| compound | space group | theory | theoretical band-gap energy [eV] |
|---|---|---|---|
| Lu4O4Se3 | Amm2 | DFT-HSE06 | 1.80 |